Computed values

fully quasi-harmonic phonons in HSE06 (with r²SCAN's k-mesh correction) gives AlNi₂Ca [P6₃/mmc, #194] a mean linear thermal expansion at 300 K in the full quasi-harmonic approximation by HSE06 of 12.5 10⁻⁶/K.
fully quasi-harmonic phonons in HSE06 (with r²SCAN's k-mesh correction) gives LT-PtTiGe a mean linear thermal expansion at 300 K in the full quasi-harmonic approximation by HSE06 of 6.9 10⁻⁶/K.
HSE06 gives InCu₂BSe₄ [I-42m, #121] a mean linear thermal expansion at 300 K in the full quasi-harmonic approximation by HSE06 of 10.5 10⁻⁶/K, a share of the positive part of the expansion at 300 K that modes with a negative Grüneisen parameter cancel, by HSE06 of 6 %, a lowest thermal expansion in any direction at 300 K by HSE06 of 6.7 10⁻⁶/K and a highest thermal expansion in any direction at 300 K by HSE06 of 16.4 10⁻⁶/K.
fully quasi-harmonic phonons in HSE06 (with r²SCAN's k-mesh correction) gives Rh₄RuLa₂B₄ [Fmmm, #69] a mean linear thermal expansion at 300 K in the full quasi-harmonic approximation by HSE06 of 7.3 10⁻⁶/K.
fully quasi-harmonic phonons in HSE06 (with r²SCAN's k-mesh correction) gives SrSi₆N₈ [Imm2, #44] a mean linear thermal expansion at 300 K in the full quasi-harmonic approximation by HSE06 of 3.3 10⁻⁶/K.
fully quasi-harmonic phonons in HSE06 (with r²SCAN's k-mesh correction) gives Mg₂SrN₂ [P-3m1, #164] a mean linear thermal expansion at 300 K in the full quasi-harmonic approximation by HSE06 of 11.7 10⁻⁶/K.
fully quasi-harmonic phonons in HSE06 (with r²SCAN's k-mesh correction) predicts that BeHgTe₂ [I-42d, #122] has a mean linear thermal expansion at 300 K in the full quasi-harmonic approximation by HSE06 of 9.7 10⁻⁶/K.
fully quasi-harmonic phonons in HSE06 (with r²SCAN's k-mesh correction) predicts that MgNb2O6 [Pbcn] has a mean linear thermal expansion at 300 K in the full quasi-harmonic approximation by HSE06 of 7.0 10⁻⁶/K.
fully quasi-harmonic phonons in HSE06+D3 (with r²SCAN's k-mesh correction) gives AlGaTe₂ [P-6m2, #187] a mean linear thermal expansion at 300 K in the full quasi-harmonic approximation by HSE06 of 8.7 10⁻⁶/K.
In the lab, Be2C (Fm-3m) shows a linear thermal expansion coefficient of 10.5 10⁻⁶/K (cubic). fully quasi-harmonic phonons in HSE06 (with r²SCAN's k-mesh correction) predicts that Be2C [Fm-3m] has a mean linear thermal expansion at 300 K in the full quasi-harmonic approximation by HSE06 of 6.8 10⁻⁶/K.